| Compound | Symmetry | Functional | L* | a* value | CIELAB b* | C*_ab |
|---|---|---|---|---|---|---|
| Ba4AuN | Cmcm | r2SCAN | 60 | -13 | 0.00 | 13 |
| monoclinic Mo₅W | C2/m | r2SCAN | 81 | 1 | -1 | 1 |
| tetragonal AuPtY | I4mm | r2SCAN | 73 | 6 | 6 | 9 |
| orthorhombic ZnIrMg₂ | Pmmn | r2SCAN | 82 | -1 | 4 | 4 |
| tetragonal AuPtMg₂La | I4mm | r2SCAN | 84 | -3 | 16 | 16 |
| G-phase Ni₁₆Hf₆Si₇ | - | r2SCAN | 79 | -2 | 4 | 5 |
| monoclinic PtRh₅Hf₄ | C2/m | r2SCAN | 76 | -1 | 4 | 4 |
| Ac4NiRhBr2 | P2/m | r2SCAN+rVV10 | 63 | 5 | -2 | 6 |
| tetragonal In₆HfLa | P4/mmm | r2SCAN | 85 | -1 | 3 | 3 |
| orthorhombic AuLaCaSi₃ | Fmmm | r2SCAN | 73 | -3 | 2 | 4 |
| rhombohedral TiAgS₂ | R3̄m | r2SCAN | 59 | 4 | 6 | 7 |
| Sr4Mg3Ag2 | C2/m | r2SCAN | 87 | -1 | 6 | 6 |
| monoclinic Mo₈P₅ | Pm | r2SCAN | 78 | 1 | -1 | 1 |
| NiSbSe | P213 | r2SCAN | 75 | 2 | -6 | 6 |
| hexagonal GaLaCa | P6₃/mmc | r2SCAN | 80 | -2 | 1 | 2 |
| monoclinic NiCa₂Ge₂ | C2/m | r2SCAN | 74 | -5 | 3 | 6 |
| orthorhombic ZrHf₂Se | Cmcm | r2SCAN | 79 | 0.00 | 6 | 6 |
| VZn3 | P4/mmm | r2SCAN | 77 | -1 | 7 | 8 |
| cubic Al₂PtRu | Fm3̄m | r2SCAN | 72 | 3 | 4 | 4 |
| IrPtZn2 | P4/mmm | r2SCAN | 80 | -2 | 6 | 6 |
| MgAg2Al | Fm-3m | r2SCAN | 83 | -1 | -7 | 7 |
| hexagonal In₃Ir₂Mg₃ | P6̄2m | r2SCAN | 85 | 4 | 5 | 6 |
| hexagonal Co₅W | P6̄2m | r2SCAN | 82 | -1 | 1 | 1 |
| orthorhombic Cu₂PdMg₆ | Immm | r2SCAN | 92 | 0.00 | 3 | 3 |
| tetragonal AlRuMg | I4mm | r2SCAN | 71 | 1 | -4 | 5 |
| MgZr5P6 | C2/m | r2SCAN | 67 | -2 | -1 | 2 |
| monoclinic Ag₃Mg₉Ca | C2/m | r2SCAN | 90 | 1 | 2 | 2 |
| rhombohedral Ba₂Li₇ | R3̄m | r2SCAN | 90 | 1 | 4 | 4 |
| orthorhombic Ag₂Mg | Cmcm | r2SCAN | 95 | -2 | 8 | 8 |
| orthorhombic Ni₃La₂Si | Fmmm | r2SCAN | 81 | 2 | 5 | 6 |
| tetragonal Al₁₆Ni₃Y₄ | P4/mmm | r2SCAN | 80 | -1 | -1 | 2 |
| orthorhombic AlRhSc | Pnma | r2SCAN | 78 | -2 | 1 | 2 |